{"compound": "HfTaW2Ge2", "space_group": "P4mm", "method": "PET-OMAD-S (machine-learned potential)", "formation energy [eV per atom]": -0.27}
{"compound": "tetragonal CaAu₂Sn₇", "space_group": "I4/mmm, #139", "method": "LDA (VWN)", "computed energy band gap [eV]": 0.00}